3-fold coordinated VO in HfO2 for Δμ(O) = −3 eV / VASP (PBEsol, Makov-Payne) / structural relaxation energy associated with the first electron: 1.08 eV / optical detrapping energy of the first captured electron: 2.56 eV / Eb: 0.000 eV